Simulation summary

r2SCAN predicts that shear displacement of 1/3[-12-10] across the (10-10) slip plane in zirconium in P6<sub>3</sub>/mmc (ε<sub>⊥</sub> = +3% (tension positive), energies as enthalpies at the resulting constant normal stress) has a magnitude of the slip displacement vector of 3.245 Å.
r2SCAN gives [001](110) slip in rhodium aluminide in Pm-3m (ε<sub>⊥</sub> = +3% (tension positive), energies as enthalpies at the resulting constant normal stress) a magnitude of the slip displacement vector of 2.979 Å.
r2SCAN gives slip by 1/3[11-20] on (0001) in WC in P-6m2 a magnitude of the slip displacement vector of 2.913 Å.
r2SCAN gives [100](010) slip in niobium arsenide in I4<sub>1</sub>md (slip between atomic layers separated by 1.73 Å) a magnitude of the slip displacement vector of 3.458 Å.
r2SCAN gives shear displacement of 1/3[-12-10] across the (10-10) slip plane in rhenium in P6<sub>3</sub>/mmc (in-plane biaxial strain of −2% (negative = compressive)) a magnitude of the slip displacement vector of 2.704 Å.
r2SCAN predicts that shear displacement of 1/3[1-100] across the (0001) slip plane in zinc oxide in P6<sub>3</sub>mc (glide set, electron-doped to 2×10²⁰ e⁻/cm³) has a magnitude of the slip displacement vector of 1.868 Å.
r2SCAN predicts that shear displacement of 1/2[1-10] across the (111) slip plane in boron nitride in F-43m (shuffle set, p = 2×10²⁰ cm⁻³) has a magnitude of the slip displacement vector of 2.552 Å.
r2SCAN gives shear displacement of 1/2[1-10] across the (111) slip plane in silicon carbide in F-43m (shuffle-set slip, 10×10²⁰ conduction electrons per cubic centimeter) a magnitude of the slip displacement vector of 3.080 Å.
r2SCAN gives slip by 1/2[1-10] on (111) in CoSi2 in Fm-3m (between atomic planes 0.77 Å apart, between its closer planes) a magnitude of the slip displacement vector of 3.759 Å.
r2SCAN gives shear displacement of 1/2[1-10] across the (111) slip plane in zinc sulfide in F-43m (shuffle set, p = 10×10²⁰ cm⁻³) a magnitude of the slip displacement vector of 3.812 Å.
r2SCAN gives slip by 1/2[1-10] on (111) in Ge in Fd-3m (in the shuffle set, under 3% compressive strain along the plane's normal, counting the work against that constant stress) a magnitude of the slip displacement vector of 4.014 Å.
r2SCAN predicts that slip by 1/2[1-10] on (111) in CdSe in F-43m (in the glide set) has a magnitude of the slip displacement vector of 4.337 Å.
r2SCAN gives shear displacement of 1/3[1-100] across the (0001) slip plane in cadmium sulfide in P6<sub>3</sub>mc (slip between the narrowly spaced planes (glide set), biaxial in-plane strain of −2%) a magnitude of the slip displacement vector of 2.356 Å.
r2SCAN predicts that shear displacement of 1/6[11-2] across the (111) slip plane in zinc selenide in F-43m (glide set) has a magnitude of the slip displacement vector of 2.313 Å.
r2SCAN gives shear displacement of 1/6[11-2] across the (111) slip plane in aluminum arsenide in F-43m (slip between the narrowly spaced planes (glide set), biaxial in-plane strain of −2%) a magnitude of the slip displacement vector of 2.272 Å.
r2SCAN gives shear displacement of 1/6[11-2] across the (111) slip plane in zinc telluride in F-43m (slip between the narrowly spaced planes (glide set), biaxial in-plane strain of −2%) a magnitude of the slip displacement vector of 2.446 Å.